Calculations on the (110) surface plane of Al3Ga7 (space group C2/m) (15.3 Å film) with r²SCAN+D4 yield a WF of 4.35 eV.
With HSE06 hybrid DFT, we obtain for radium oxide (space group P63/mmc) an a-axis length of 3.911 angstrom, a c of 6.786 angstrom, a density ρ of 8.944 g cm⁻³, a mean nearest-neighbor separation of 2.824 angstrom and a minimum nearest-neighbour distance of 2.824 angstrom.
With optPBE-vdW, we obtain for a Ta-for-Ti substitution (Ta_Ti) in titanium(IV) selenide (space group C2/m) (1 in 12) a density of states within about 0.4 eV of the Fermi energy of 0.399 states/eV per atom.
With r2SCAN meta-GGA, we obtain for Ga2Mg5Ba (space group Immm) a formation energy from the elements of -0.26 eV atom⁻¹.
Calculations on the (110) surface plane of Ru5ZrSc4 (space group P4/mmm) (4.5 Å film) with v2-sregTM yield a calculated VBM–CBM gap of 0.00 eV.
With DFT (PBEsol), we obtain for Cu substituting for Pt (next to 3 Mg, 5 Pd and 4 Pt) in Mg2Pt3Pd2 (space group C2/m) (1 in 12) an a-axis length of 8.560 angstrom, a lattice constant b of 3.985 angstrom, a c of 6.256 angstrom, a mean dopant–neighbour distance over the 12 closest atoms of 2.736 angstrom and a lattice volume change on a per-atom basis of -0.681 %.
With r²SCAN+SOC, we obtain for the (110) surface plane of Al4GaPt (space group I41/amd) (8.4 Å film) (remark: doubtful) a density of states within about 0.2 eV of the Fermi energy of 0.374 states/eV per atom.
Calculations on the (11-20) surface plane of Al2AgAu2Sr (space group P-3m1) (8.8 Å film) with HSE12s yield a density of states within about 0.2 eV of the Fermi energy of 0.396 states/eV per atom.
With DFT (PBEsol), we obtain for the (10-10) surface of Sc3Ir2Co (space group P-3m1) (11.6 Å film) a calculated VBM–CBM gap of 0.00 eV.
Calculations on the (11-20) surface plane of AlCoRhRu (space group P3m1) (4.1 Å film) with r2SCAN meta-GGA yield a net magnetic moment μ of 0.94 μB/atom.
With HSE06 hybrid DFT, we obtain for Pt4ThLaSi4 (space group Cmmm) a volume of 18.0 Å3/atom.
Calculations on Nb2SrBa3O9 (space group P-3m1) with HSE12s yield a calculated largest spacing between adjacent energy levels near the Fermi level of 4.825 eV and a calculated energy gap between occupied and unoccupied states of 4.825 eV.
With SevenNet-0+D3(BJ) (machine-learned potential), we obtain for the (001) surface plane of ZnRbI3 (space group C2/m) (5.8 Å film) a surface energy of 0.12 J/m².
With r²SCAN+SOC, we obtain for the (10-10) surface plane of Hf3C2N (space group P-3m1) (11.2 Å film) a calculated VBM–CBM gap of 0.00 eV.
Calculations on Fe10O11 (space group P-1) with DFT-LDA (remark: not the ground state) yield a density of states within about 0.4 eV of the Fermi energy of 0.725 states/eV per atom, a spin polarization P close to the Fermi level of -46.73 % and a largest local spin magnetic moment μ_spin of 3.723 Bohr magnetons.
Calculations on an In-for-Au substitution (In_Au) (next to 8 Au and 2 Zn) in ZnAu11Ba (space group C2/m) (9.09% In) with DFT (PBEsol) yield a density of states within about 0.4 eV of the Fermi energy of 0.267 states/eV per atom.